Simulation summary

| compound | symmetry | theory | remark | highest optical phonon frequency at Γ [cm⁻¹] |
|---|---|---|---|---|
| Sn5Se7 | C2/m | r2SCAN+rVV10 | without LO-TO splitting | 194 |
| tetragonal GePd3Sn4Sr2 | P-4m2 | DFT (r2SCAN) | has imaginary modes; without LO-TO splitting | 191 |